Ta at the Σ13 symmetric tilt grain boundary of fcc Cu with boundary plane (510) and tilt axis [001], 1 solute atom per 0.98 nm²; r2SCAN (remark: not checked against measurements); free-surface segregation energy from a substitutional site in bulk Cu (negative if bound) (solute at its most stable site on either fracture surface) -0.34 eV